Formula & Space group & System & Method & Result \\
\hline
titanium boride (TiB2) & R-3m & - & HSE & average DOS within approximately ±0.2 eV of the Fermi level 0.235 states/eV per atom \\
S4Te2VZr2 & Cm & - & rev-vdW-DF2 & average DOS within approximately ±0.2 eV of the Fermi level 0.494 states/eV per atom; spin polarization around the Fermi energy 73.12 %; largest local magnetic moment (spin contribution) 1.154 μB \\
Sr5Ag & P4/mmm & -2% biaxial strain in the (100) plane & TM & average DOS within approximately ±0.2 eV of the Fermi level 1.097 states/eV per atom \\
Sr-Zn-Au-Al compound SrZn2Au2Al2 & R-3m & - & GGA-PBEsol & average DOS within approximately ±0.2 eV of the Fermi level 0.455 states/eV per atom; elastic stiffness coefficient c11 126.1 GPa; elastic stiffness coefficient c12 73.68 GPa; elastic stiffness coefficient c13 51.90 GPa; elastic stiffness coefficient c33 72.08 GPa; elastic stiffness coefficient c44 -11.76 GPa \\
Ge2MoSi4Zr2 & C222 & - & GGA-PBEsol & average DOS within approximately ±0.2 eV of the Fermi level 0.269 states/eV per atom \\
AgSnGe2Te4 & P2/m & - & GGA-PBEsol & average DOS within approximately ±0.2 eV of the Fermi level 0.428 states/eV per atom \\
iron boride (FeB) & P-6m2 & +0.75% strain applied along the [1-100] axis & HSE12s & average DOS within approximately ±0.2 eV of the Fermi level 0.279 states/eV per atom; average vF 5.555 10⁵ m/s; E_strain 0.656 meV atom⁻¹; uniaxial stress (+ tensile, − compressive) 3.579 GPa \\
Hf-Rh-Pd-Al compound Hf3Rh2PdAl3 & P-62m & ε_biax = -3% in the (0001) plane & r²SCAN & average DOS within approximately ±0.2 eV of the Fermi level 0.466 states/eV per atom; avg. in-plane stress (+ = tension) -4.837 GPa \\
Ni-Ag-Cu compound NiAg4Cu3 & C2/m & - & r²SCAN & average DOS within approximately ±0.2 eV of the Fermi level 0.302 states/eV per atom \\
Ag3Ba2S2Se2 & I4/mmm & - & vdW-DF-cx & average DOS within approximately ±0.2 eV of the Fermi level 0.225 states/eV per atom \\
MnPtNi2 & P4/mmm & - & rMS-RPBEl & average DOS within approximately ±0.2 eV of the Fermi level 0.596 states/eV per atom; average vF 4.220 10⁵ m/s; spin polarization around the Fermi energy 10.42 %; largest local magnetic moment (spin contribution) 3.591 μB \\
Ni3Ir2Co5 & P3m1 & on the lattice of Ru3Ir2Co5 & v2-sregTM & average DOS within approximately ±0.2 eV of the Fermi level 1.119 states/eV per atom; spin polarization around the Fermi energy -44.79 %; largest local magnetic moment (spin contribution) 1.854 μB \\
V & Im-3m & +1% biaxial strain in the (111) plane & AM05 & average DOS within approximately ±0.2 eV of the Fermi level 1.732 states/eV per atom; average vF 4.064 10⁵ m/s; E_strain -0.366 meV atom⁻¹; avg. in-plane stress (+ = tension) 0.254 GPa \\
ruthenium zirconium niobium nitride (RuZrNbN2) & R3m & -3% strain applied along the [0001] axis & GGA-PBEsol & average DOS within approximately ±0.2 eV of the Fermi level 0.635 states/eV per atom; E_strain 12.24 meV atom⁻¹; uniaxial stress (+ tensile, − compressive) -10.17 GPa \\
iron oxide (Fe4O5) & I4/m & - & GGA-PBEsol & average DOS within approximately ±0.2 eV of the Fermi level 0.848 states/eV per atom; spin polarization around the Fermi energy -8.58 %; largest local magnetic moment (spin contribution) 3.624 μB \\
magnesium palladium oxide (Mg2PdO3) & Immm & [100]–[010] shear strain: +4.5% & r²SCAN & average DOS within approximately ±0.2 eV of the Fermi level 0.579 states/eV per atom; E_strain 5.539 meV atom⁻¹; shear component of the stress tensor 3.918 GPa \\